DFT results

Task: estimate the TASK result for an O vacancy with added 2 H near the interface of amorphous SiO2 on amorphous InGaZnO4 (6.3 Å into the amorphous InGaZnO4 from interface 2) (remark: one site in one model; the glass itself may hold the carrier; the passivant doesn't stay bonded at the defect; includes a wider rearrangement of the stack; an unsure charge correction; its depth differs with its charge; the same calculation in HSE06 missed its lab check).
Answer: +4/+2 CTL referenced to the VBM of amorphous InGaZnO<sub>4</sub> 2.00 eV

Q: What does HSE06 give for an O vacancy with 2 Al in place of 2 Hf beside it near the interface of amorphous HfO2 on amorphous InGaZnO4 (5.7 Å into the amorphous HfO2 from interface 1) (remark: one site in one model; a metastable level; the glass itself may hold the carrier; the defect moves or rebonds away from this site; this method missed its lab check)?
A: The +1/0 CTL referenced to the VBM of amorphous InGaZnO<sub>4</sub> is 0.75 eV.

Q: What does TASK give for Fe on Ga's site near the interface of amorphous Al2O3 on amorphous InGaZnO4 (0.4 Å into the amorphous InGaZnO4 from interface 2, at a site bonded to 5 O) (remark: one site in one model; one charge is only metastable; the glass itself may hold the carrier)?
A: The 0/-1 CTL referenced to the VBM of amorphous InGaZnO<sub>4</sub> is 2.92 eV.